First-principles data

According to PET-OMat-S (machine-learned potential), MnTaMoIr (F4̄3m) has a Hill shear modulus of 99.78 GPa, a Young's modulus (Voigt–Reuss–Hill average) of 258.4 GPa, a stiffness matrix element C11 of 318.5 GPa, a stiffness matrix element C12 of 155.4 GPa, a stiffness matrix element C44 of 114.2 GPa and a Hill-averaged Poisson ratio of 0.295.